Computed values

Task: estimate the r2SCAN+rVV10//rev-vdW-DF2 result for the surface reaction Ta(CH3)3Cl2_ad → Ta(CH2)(CH3)2Cl2_ad + H_ad on Si-terminated TaSi2(10-12) in the presence of 7.9 coadsorbed Cl per nm² (A = 1.53 nm²) (remark: the same calculation in rev-vdW-DF2 missed its lab check on clean surfaces' barriers; the surface itself rearranges; counts from the reactant's rearranged layer; the top may be too high, as its layer is in a higher form than the reactant's; may include a further rebuilding of the surface).
Answer: transition-state energy referenced to the vapor-phase reactant 1.99 eV

Task: estimate the RPBE//rev-vdW-DF2 result for the surface step Ni(CH2CHCH2)2* → Ni(CH2CHCH2)(CH2CCH2)* + H* on the Ni termination of δ-Ni2Si(100) (cell axes b < a < c) covered beforehand with 2.9 CH2CHCH2 per nm² (A = 1.05 nm²) (remark: the layer rearranges into a higher form than its reference, and a lower one may exist).
Answer: transition-state energy referenced to the vapor-phase reactant 2.63 eV

Q: What does r2SCAN+rVV10//rev-vdW-DF2 give for the elementary step Al(CH3)2Cl* → Al(CH3)2* + Cl* over Al/Ir-terminated IrAl(110) with 3.9 Al adatoms per nm² (A = 1.02 nm²) (remark: the same calculation in rev-vdW-DF2 missed its lab check on clean surfaces' barriers)?
A: The transition-state energy referenced to the vapor-phase reactant is -1.56 eV.

Task: estimate the optB88-vdW//rev-vdW-DF2 result for surface Co(CH2CHCH2)(CO)3 splitting into Co(CH2CHCH2)(CO)2 and CO, all adsorbed, on Co/Si-terminated CoSi(100) precovered with 2.6 CH2CHCH2 per nm² (A = 1.56 nm²) (remark: the same calculation in rev-vdW-DF2 missed its lab check on clean surfaces' barriers; the barrier may be too high, as the path starts above the reactants' lowest state; any barrier to entering the layer is left out).
Answer: transition-state energy referenced to the vapor-phase reactant -0.66 eV

Task: estimate the optB88-vdW//rev-vdW-DF2 result for (CH3)2NNH2* → CH3N(CH2)NH2* + H* on Mo(110) already carrying 4.5 × 10¹⁴ N(CH3)2/cm² (A = 1.12 nm²) (remark: the same calculation in rev-vdW-DF2 missed its lab check on clean surfaces' barriers; the barrier may be too high, as the path starts above the reactants' lowest state; the layer rearranges into a higher form than its reference, and a lower one may exist).
Answer: transition-state energy referenced to the vapor-phase reactant 0.37 eV and E_TS(covered) − E_TS(clean), both relative to the gas phase 1.59 eV

Q: What does RPBE//rev-vdW-DF2 give for the reaction Sc(MeCp)3* → Sc(MeCp)2* + (MeCp)* on Al/Sc-terminated Al3Sc(111) precovered with 2.5 CH3CH(CH2)CH3 per nm² (A = 2.03 nm²) (remark: the barrier may be too high, as the path starts above the reactants' lowest state; any barrier to entering the layer is left out; only an estimate, as no saddle converged)?
A: The transition-state energy referenced to the vapor-phase reactant is 2.83 eV.

Q: What does RPBE//rev-vdW-DF2 give for the surface reaction NbF5_ad → NbF4_ad + F_ad on Si-terminated NbSi2(10-12) in the presence of 7.8 coadsorbed Cl per nm² (A = 1.53 nm²) (remark: the layer has a lower arrangement that the search missed; the surface itself rearranges; counts from the reactant's rearranged layer; any barrier to entering the layer is left out)?
A: The transition-state energy referenced to the vapor-phase reactant is 1.26 eV.

Task: estimate the RPBE//rev-vdW-DF2 result for the reaction Ir(EtCp)(chd)* → Ir(cyclo[CH2CHCHCHCHCH])(EtCp)* + H* on Ir(211) precovered with 7.7 O per nm² (1.82 nm² cell, chd: 1,3-cyclohexadiene) (remark: a lower path may have been missed).
Answer: transition-state energy referenced to the vapor-phase reactant 2.50 eV

Q: What does rev-vdW-DF2 give for the reaction Rh(EtCp)(cod)* → Rh(cyclo[CH2CH2CHCHCH2CHCHCH])(EtCp)* + H* on Rh(211) precovered with 1.1 (EtCp) per nm² (1.78 nm² cell, cod: 1,5-cyclooctadiene) (remark: this method missed its lab check on clean surfaces' barriers)?
A: The transition-state energy referenced to the vapor-phase reactant is -1.84 eV and the E_TS(covered) − E_TS(clean), both relative to the gas phase is 0.91 eV.

Task: estimate the RPBE//rev-vdW-DF2 result for the reaction Si2H6* → 2 SiH3* on Si-terminated Mo3Si(110) precovered with 7.4 Br per nm² (1.35 nm² cell) (remark: the saddle has no imaginary mode on a rigid slab; the layer rearranges into a higher form than its reference, and a lower one may exist; the saddle is mainly another motion than the bond's breaking).
Answer: transition-state energy referenced to the vapor-phase reactant 4.76 eV

Q: What does RPBE//rev-vdW-DF2 give for the reaction Ru(chd)(CO)3* → Ru(cyclo[CH2CHCHCHCHCH])(CO)3* + H* on Al-terminated RuAl(100) precovered with 14.9 Al per nm² (1.61 nm² cell, chd: 1,3-cyclohexadiene) (remark: the layer is metastable)?
A: The transition-state energy referenced to the vapor-phase reactant is 2.33 eV.

Q: What does RPBE//rev-vdW-DF2 give for the reaction Si2H6* → 2 SiH3* on Si-terminated IrSi(011) (axes b < a < c) precovered with 4.4 PF3 per nm² (1.57 nm² cell) (remark: only an estimate, as no saddle converged; further bonds break past the saddle)?
A: The transition-state energy referenced to the vapor-phase reactant is 2.35 eV.

Q: What does optB88-vdW//rev-vdW-DF2 give for the reaction Cu(P(CH3)3)(acac)* → Cu(P(CH3)3)* + acac* on Al-terminated θ-CuAl2(001) precovered with 10.9 Al per nm² (1.83 nm² cell, acac: acetylacetonate) (remark: the same calculation in rev-vdW-DF2 missed its lab check on clean surfaces' barriers; the saddle has no imaginary mode on a rigid slab; an earlier saddle may be higher; the top lies below the separated reactants or products)?
A: The transition-state energy referenced to the vapor-phase reactant is -3.28 eV.

Q: What does r2SCAN+rVV10//rev-vdW-DF2 give for the reaction Ru(cymene)(tmm)* → Ru(cymene)* + tmm* on Ru(0001) precovered with 7.5 CO per nm² (1.59 nm² cell, cymene: p-cymene, tmm: trimethylenemethane) (remark: the same calculation in rev-vdW-DF2 missed its lab check on clean surfaces' barriers; the path may rise further; any barrier to entering the layer is left out; only an estimate, as no saddle converged)?
A: The transition-state energy referenced to the vapor-phase reactant is -1.33 eV.

Task: estimate the optB88-vdW//rev-vdW-DF2 result for AlCl3* → AlCl2* + Cl* on Rh-precovered Al/Rh-terminated RhAl(110) (15.8 Rh/nm²) (A = 1.01 nm²) (remark: the same calculation in rev-vdW-DF2 missed its lab check on clean surfaces' barriers).
Answer: transition-state energy referenced to the vapor-phase reactant -2.25 eV

Task: estimate the optB88-vdW//rev-vdW-DF2 result for the reaction Pt(CH3)2(CO)2* → Pt(CH3)2(CO)* + CO* on Si-terminated PtSi(011) (axes b < a < c) precovered with 5.7 Cl per nm² (A = 1.58 nm²) (remark: the same calculation in rev-vdW-DF2 missed its lab check on clean surfaces' barriers).
Answer: transition-state energy referenced to the vapor-phase reactant 0.65 eV

Q: What does rev-vdW-DF2 give for the reaction Ni(iPr-dad)2* → Ni(CH3CH(CH3)NCHCHNC(CH3)CH3)(iPr-dad)* + H* on Al/Ni-terminated NiAl(110) precovered with 8.5 H per nm² (1.64 nm² cell, iPr-dad: 1,4-diisopropyl-1,4-diazabutadiene) (remark: this method missed its lab check on clean surfaces' barriers; any barrier to entering the layer is left out)?
A: The transition-state energy referenced to the vapor-phase reactant is -0.16 eV.

Q: What does optB88-vdW//rev-vdW-DF2 give for the reaction Co(tmeda)Cl2* → CoCl2* + tmeda* on Si-terminated CoSi2(111) precovered with 6.1 I per nm² (1.49 nm² cell, tmeda: tetramethylethylenediamine) (remark: the same calculation in rev-vdW-DF2 missed its lab check on clean surfaces' barriers; the layer rearranges into a higher form than its reference, and a lower one may exist; the search may have missed a lower arrangement of the layer; getting through the layer probably has a higher barrier)?
A: The transition-state energy referenced to the vapor-phase reactant is 0.02 eV.

Task: estimate the rev-vdW-DF2 result for Ni(CO)4(a) → Ni(CO)3(a) + CO(a) on Si-terminated NiSi2(111) with 2.6 adsorbed N(CH3)2 per nm² (A = 1.15 nm²) (remark: this method missed its lab check on clean surfaces' barriers).
Answer: transition-state energy referenced to the vapor-phase reactant 0.40 eV

Task: estimate the RPBE//rev-vdW-DF2 result for the reaction Ti(CH3)2Cp2* → Ti(cyclo[CCHCHCHCH])(CH3)2(Cp)* + H* on Si-terminated C54-TiSi2(111) precovered with 8.8 Si per nm² (A = 1.82 nm²) (remark: the search may have missed a lower arrangement of the layer).
Answer: transition-state energy referenced to the vapor-phase reactant 1.49 eV

Task: estimate the RPBE//rev-vdW-DF2 result for the reaction SiH3Cl* → SiH3* + Cl* on Ni/Si-terminated NiSi(111) precovered with 6.9 Cl per nm² (1.16 nm² cell) (remark: the surface itself rearranges; the layer rearranges into a higher form than its reference, and a lower one may exist; DFT didn't follow the whole path).
Answer: transition-state energy referenced to the vapor-phase reactant 2.46 eV

Task: estimate the optB88-vdW//rev-vdW-DF2 result for the reaction SiH3CH3* → SiH2CH3* + H* on Ru/Si-terminated CsCl-type RuSi(110) precovered with 13.4 O per nm² (0.97 nm² cell) (remark: the same calculation in rev-vdW-DF2 missed its lab check on clean surfaces' barriers; the layer has a lower arrangement that the search missed; the surface itself rearranges; counts from the reactant's rearranged layer; the top may be too high, as its layer is in a higher form than the reactant's; may include a further rebuilding of the surface; the barrier may be too low, as DFT didn't follow the whole path).
Answer: transition-state energy referenced to the vapor-phase reactant 1.02 eV

Task: estimate the RPBE//rev-vdW-DF2 result for the dissociation of adsorbed Si3H8 into adsorbed SiH3SiH2SiH2 and H on Br-covered, Si-terminated tetragonal MoSi2(112) (6.5 Br nm⁻²) (A = 1.24 nm²) (remark: the layer has a lower arrangement that the search missed; the surface itself rearranges; the layer rearranges into a higher form than its reference, and a lower one may exist).
Answer: transition-state energy referenced to the vapor-phase reactant 2.11 eV

Task: estimate the RPBE//rev-vdW-DF2 result for WO2Cl2(ads) → WOCl2(ads) + O(ads) on tetragonal WSi2(112) (Si termination, O precoverage 12.1 nm⁻²) (A = 1.24 nm²) (remark: the barrier may be far too high, as the path may not begin at the reactant's lowest pose; the surface itself rearranges; the layer rearranges into a higher form than its reference, and a lower one may exist; may include a further rebuilding of the surface; only an estimate, as no saddle converged).
Answer: transition-state energy referenced to the vapor-phase reactant 1.29 eV and E_TS(covered) − E_TS(clean), both relative to the gas phase 1.57 eV